First-principles data

According to the RPA on a reaction (on r2SCAN's orbitals), tetragonal Pt3Ir3Zr2 in P4mm, #99 has an energy released by reactive uptake of N2 in the random-phase approximation of 0.97 eV per molecule.
According to the RPA on a reaction (on r2SCAN's orbitals, with some energies from r2SCAN), cubic copper manganese antimonide in F-43m, #216 (reaction: uptake_N2) (remark: from its rivals) has an energy released by reactive uptake of N2 in the random-phase approximation of 0.51 eV per molecule.